First-principles data

Within r²SCAN, Ba2Gd(BO3)2Cl [No. 11] is found to have a b-axis hole mass m_h,b of 2.4 m₀, a hole mass 15° off [10−1] of 3.1 m₀ and a hole mass 16° off [101] of 21 m₀.